With r²SCAN, we obtain for ordered Mg₀.₅Zn₀.₅S₀.₇₅Se₀.₂₅ [P3m1] a theoretical band gap Eg of 2.46 eV. Calculations on BaAlIn₃ [I4mm] (keeping the BaMgIn₃ lattice) with r²SCAN yield a theoretical band gap Eg of 0.00 eV.